First-principles data

* orthorhombic Bi2CaO5 (Pbca, orthorhombic): r²SCAN minimum swap energy ΔE_swap over pairs of unlike atoms 0.83 eV
* rhombohedral Pr2Sr2O5 (R-3m, rhombohedral), elements: metals: r²SCAN minimum swap energy ΔE_swap over pairs of unlike atoms 0.51 eV
* hexagonal Ru3W (P6_3/mmc, hexagonal): r²SCAN minimum swap energy ΔE_swap over pairs of unlike atoms 0.25 eV
* tetragonal TaZr2ScBa4O12 (I4/mmm, tetragonal), elements: metals: r²SCAN minimum swap energy ΔE_swap over pairs of unlike atoms -0.07 eV
* RbScTe2 (R-3m), elements: metals: r²SCAN+rVV10 minimum swap energy ΔE_swap over pairs of unlike atoms 3.71 eV
* chalcopyrite SnBeAs2, elements: metals: r²SCAN+rVV10 minimum swap energy ΔE_swap over pairs of unlike atoms 0.95 eV
* CaIr2Si2 (I4/mmm), elements: metals: r²SCAN minimum swap energy ΔE_swap over pairs of unlike atoms 3.95 eV
* triclinic TiCr2O5 (P-1, triclinic), elements: metals: r²SCAN+U minimum swap energy ΔE_swap over pairs of unlike atoms 0.59 eV
* Sc2Rh3Ga9 (C2/c), elements: metals: r²SCAN minimum swap energy ΔE_swap over pairs of unlike atoms 1.81 eV
* ThTe2 (Pnma), elements: metals: r²SCAN+rVV10 minimum swap energy ΔE_swap over pairs of unlike atoms 4.76 eV
* MgCu2-type Al2Sr (Fd-3m, cubic), elements: metals: r²SCAN minimum swap energy ΔE_swap over pairs of unlike atoms 2.88 eV
* orthorhombic Ir2Mo (Pnma, orthorhombic): r²SCAN minimum swap energy ΔE_swap over pairs of unlike atoms 1.18 eV